Calculated properties

Crystal; Space group; System; Method; Result
NaRhSe₂ (sodium rhodium selenide); R-3m, #166; -; PBEsol+DMFT; "maximum PM-phase persistent d-shell moment 0.000 Bohr magnetons; largest unscreened (instantaneous) d-shell local moment 1.164 Bohr magnetons"
Rb₂RuBr₆ (rubidium ruthenium bromide); Fm-3m, #225; -; PBEsol+DMFT; "maximum PM-phase persistent d-shell moment 1.766 Bohr magnetons; largest unscreened (instantaneous) d-shell local moment 2.157 Bohr magnetons"
CaNi₄SiP₂; P4/mmm, #123; -; PBEsol+DMFT; "maximum PM-phase persistent d-shell moment 0.059 Bohr magnetons; largest unscreened (instantaneous) d-shell local moment 0.975 Bohr magnetons; quasiparticle mass enhancement 1/Z 1.250"
Ca₃NbO₄ (calcium niobium oxide); P2/c, #13; -; PBEsol+DMFT; "maximum PM-phase persistent d-shell moment 0.532 Bohr magnetons; largest unscreened (instantaneous) d-shell local moment 1.703 Bohr magnetons; quasiparticle mass enhancement 1/Z 2.038"
TiPt₂S₃Se₃; Cm, #8; -2.25% (001) biaxial strain, out-of-plane dimension fixed; PBEsol+DMFT; "maximum PM-phase persistent d-shell moment 0.038 Bohr magnetons; largest unscreened (instantaneous) d-shell local moment 1.484 Bohr magnetons"
NbNi₂Mg intermetallic; P4/mmm, #123; -; PBEsol+DMFT; "maximum PM-phase persistent d-shell moment 0.129 Bohr magnetons; largest unscreened (instantaneous) d-shell local moment 1.766 Bohr magnetons; quasiparticle mass enhancement 1/Z 1.282"
YIrNiP₂ (yttrium iridium nickel phosphide); I-4m2, #119; -; PBEsol+DMFT; "maximum PM-phase persistent d-shell moment 0.122 Bohr magnetons; largest unscreened (instantaneous) d-shell local moment 0.976 Bohr magnetons; quasiparticle mass enhancement 1/Z 1.153"
Ba2Mn2FeCoP4; C222; at 6 GPa; PBEsol+DMFT; "maximum PM-phase persistent d-shell moment 0.563 Bohr magnetons; largest unscreened (instantaneous) d-shell local moment 2.000 Bohr magnetons; quasiparticle mass enhancement 1/Z 1.486"
MgNi₂In intermetallic; P4/mmm, #123; -; PBEsol+DMFT; "maximum PM-phase persistent d-shell moment 0.076 Bohr magnetons; largest unscreened (instantaneous) d-shell local moment 0.909 Bohr magnetons; quasiparticle mass enhancement 1/Z 1.293"
Ag2MnSnS4; I-42m; -; PBEsol+DMFT; "maximum PM-phase persistent d-shell moment 4.758 Bohr magnetons; largest unscreened (instantaneous) d-shell local moment 4.784 Bohr magnetons"
Ti₆InBi intermetallic; P-6m2, #187; -; PBEsol+DMFT; "maximum PM-phase persistent d-shell moment 0.313 Bohr magnetons; largest unscreened (instantaneous) d-shell local moment 1.704 Bohr magnetons; quasiparticle mass enhancement 1/Z 1.328"
CaRuNiO₆ (calcium ruthenium nickel oxide); P312, #149; keeping the BaRuNiO₆ lattice; PBEsol+DMFT; "maximum PM-phase persistent d-shell moment 1.402 Bohr magnetons; largest unscreened (instantaneous) d-shell local moment 2.091 Bohr magnetons"
Zr₄NiPd intermetallic; P4/mmm, #123; -; PBEsol+DMFT; "maximum PM-phase persistent d-shell moment 0.162 Bohr magnetons; largest unscreened (instantaneous) d-shell local moment 1.051 Bohr magnetons; quasiparticle mass enhancement 1/Z 1.115"
Mn₃Pb intermetallic; P6₃/mmc, #194; -; PBEsol+DMFT; "maximum PM-phase persistent d-shell moment 2.182 Bohr magnetons; largest unscreened (instantaneous) d-shell local moment 2.785 Bohr magnetons"
LaFeCoP₂ (lanthanum iron cobalt phosphide); I-4m2, #119; -; PBEsol+DMFT; "maximum PM-phase persistent d-shell moment 0.207 Bohr magnetons; largest unscreened (instantaneous) d-shell local moment 1.689 Bohr magnetons; quasiparticle mass enhancement 1/Z 1.248"
SrNiLiGa intermetallic; R3m, #160; -; PBEsol+DMFT; "maximum PM-phase persistent d-shell moment 0.063 Bohr magnetons; largest unscreened (instantaneous) d-shell local moment 0.944 Bohr magnetons; quasiparticle mass enhancement 1/Z 1.142"
LuCo₂Ge₂ (lutetium cobalt germanide); I4/mmm, #139; -; PBEsol+DMFT; "maximum PM-phase persistent d-shell moment 0.164 Bohr magnetons; largest unscreened (instantaneous) d-shell local moment 1.400 Bohr magnetons; quasiparticle mass enhancement 1/Z 1.319"
Ti₄RhAu₃ intermetallic; I4/mmm, #139; -; PBEsol+DMFT; "maximum PM-phase persistent d-shell moment 0.332 Bohr magnetons; largest unscreened (instantaneous) d-shell local moment 1.673 Bohr magnetons; quasiparticle mass enhancement 1/Z 1.325"
Hf₂Ti₂Al₃ intermetallic; P6/mmm, #191; -; PBEsol+DMFT; "maximum PM-phase persistent d-shell moment 0.142 Bohr magnetons; largest unscreened (instantaneous) d-shell local moment 1.639 Bohr magnetons; quasiparticle mass enhancement 1/Z 1.150"
barium titanate; R-3, #148; -; PBEsol+DMFT; "maximum PM-phase persistent d-shell moment 0.000 Bohr magnetons; largest unscreened (instantaneous) d-shell local moment 1.177 Bohr magnetons"
Ba2Rh2Zn; R-3m; -; PBEsol+DMFT; "maximum PM-phase persistent d-shell moment 0.077 Bohr magnetons; largest unscreened (instantaneous) d-shell local moment 1.054 Bohr magnetons; quasiparticle mass enhancement 1/Z 1.093"
ordered Zr₀.₂₅Ti₀.₇₅TaSi; I4mm, #107; -; PBEsol+DMFT; "maximum PM-phase persistent d-shell moment 0.127 Bohr magnetons; largest unscreened (instantaneous) d-shell local moment 1.637 Bohr magnetons; quasiparticle mass enhancement 1/Z 1.090"
RhSn intermetallic; P2₁3, #198; -; PBEsol+DMFT; "maximum PM-phase persistent d-shell moment 0.043 Bohr magnetons; largest unscreened (instantaneous) d-shell local moment 1.142 Bohr magnetons; quasiparticle mass enhancement 1/Z 1.098"
SrCaIr2Fe2Si4; C222; on the lattice of SrCaIr2Fe2Ge4; PBEsol+DMFT; "maximum PM-phase persistent d-shell moment 0.455 Bohr magnetons; largest unscreened (instantaneous) d-shell local moment 1.753 Bohr magnetons; quasiparticle mass enhancement 1/Z 1.389"
TiPtAu intermetallic; P4/nmm, #129; -; PBEsol+DMFT; "maximum PM-phase persistent d-shell moment 0.108 Bohr magnetons; largest unscreened (instantaneous) d-shell local moment 1.570 Bohr magnetons; quasiparticle mass enhancement 1/Z 1.115"
tetracobalt nitride; Pm-3m, #221; +3% isotropic strain within the (111) plane; PBEsol+DMFT; "maximum PM-phase persistent d-shell moment 1.772 Bohr magnetons; largest unscreened (instantaneous) d-shell local moment 1.938 Bohr magnetons; quasiparticle mass enhancement 1/Z 3.425"
TiAlB₄ (titanium aluminum boride); P6/mmm, #191; m/n superlattice, m = 1, n = 1; PBEsol+DMFT; "maximum PM-phase persistent d-shell moment 0.142 Bohr magnetons; largest unscreened (instantaneous) d-shell local moment 1.564 Bohr magnetons; quasiparticle mass enhancement 1/Z 1.141"
Ti₂PtPdGa₂ intermetallic; P-6m2, #187; under an applied pressure of 12 GPa; PBEsol+DMFT; "maximum PM-phase persistent d-shell moment 0.137 Bohr magnetons; largest unscreened (instantaneous) d-shell local moment 1.615 Bohr magnetons; quasiparticle mass enhancement 1/Z 1.149"
NaMoTl₂F₆ (sodium molybdenum thallium fluoride); Fm-3m, #225; +2% isotropic strain within the (111) plane; PBEsol+DMFT; "maximum PM-phase persistent d-shell moment 2.861 Bohr magnetons; largest unscreened (instantaneous) d-shell local moment 2.957 Bohr magnetons"
SrMnRhAs2; F222; -; PBEsol+DMFT; "maximum PM-phase persistent d-shell moment 2.123 Bohr magnetons; largest unscreened (instantaneous) d-shell local moment 2.780 Bohr magnetons"
ZrMo₂C (zirconium molybdenum carbide); Cmmm, #65; -; PBEsol+DMFT; "maximum PM-phase persistent d-shell moment 0.113 Bohr magnetons; largest unscreened (instantaneous) d-shell local moment 1.753 Bohr magnetons; quasiparticle mass enhancement 1/Z 1.073"
cobalt monosilicide; Pnma, #62; -; PBEsol+DMFT; "maximum PM-phase persistent d-shell moment 0.187 Bohr magnetons; largest unscreened (instantaneous) d-shell local moment 1.337 Bohr magnetons; quasiparticle mass enhancement 1/Z 1.434"